First-principles data

ferroelectric LiNbO3 in R3c, -2% uniaxial strain along [1-100] by HSE06@PBE -> computed band gap 5.51 eV [experimental value: unstrained LiNbO3 (R3c): optical gap 3.7 eV (single crystal)]
hcp Pt in P6_3/mmc by EAM (force field) -> elastic constant C44 42.37 GPa, Poisson's ratio (Hill average) 0.395, longitudinal speed of sound in a polycrystal 4.054 km/s, transverse speed of sound in a polycrystal 1.688 km/s, elastic Debye temperature 229.3 K [experimental value: Pt (Fm-3m): longitudinal speed of sound 4.15 km/s; Pt (fcc, Fm-3m): Poisson's ratio 0.395, Debye temperature 230 K; Pt (phase not stated): transverse speed of sound 1670 m/s (from measured elastic properties)]
Al2InGaTeSe3, ultrathin sheet, under an in-plane biaxial strain of +2% by PBE -> computed band gap 1.76 eV
monoclinic Pd2CuAg in C2/m, constrained to the Pd2AuAg lattice by PW91 -> density of states at the Fermi level 0.561 states/eV per atom, mean Fermi velocity 5.339 10⁵ m/s
Pt4S3Se3Te2 in Pm, +4.5% uniaxial strain along [100] by PBE+D3(BJ) -> volume 20.6 Å³/atom
trigonal AlSc2Ga3N6 in P3m1 by PBE -> computed band gap 1.37 eV
tetragonal Pb2SnNbO6 in P4/mmm by SevenNet-0 (machine-learned potential) -> lowest optical phonon at the zone centre (negative if imaginary) -100.1 cm⁻¹
trigonal Ru6Ir in P-3m1, P = 6 GPa by PBE -> density of states within about 0.4 eV of the Fermi level 0.808 states/eV per atom